First-principles data

r²SCAN gives an O atom (neighbours Ga at 1.91 Å (which has 3 O), Zn at 2.12 Å (4 O), In at 2.21 Å (4 O), In at 2.27 Å (5 O); 2.45 Å from the defect) at an O vacancy (charge +1; the missing O was bonded to 2 In and 1 Ga; nearest metals Ga at 1.7 Å, In at 2.0 Å, In at 2.3 Å, Ga at 3.3 Å and Zn at 3.8 Å) in low-density amorphous structure of InGaZnO4 at 4.75 grams per cubic centimetre (remark: not checked against measurements; a learned potential made the glass; this form is never the stable one in HSE06) an oxygen-17 isotropic hyperfine coupling (HFC) of -81.0 MHz, an oxygen-17 principal hyperfine parameter A of smallest magnitude of -68.0 MHz, a ¹⁷O hyperfine tensor eigenvalue of second-largest magnitude of -69.0 MHz and a largest-magnitude ¹⁷O A-tensor principal component of -105 MHz.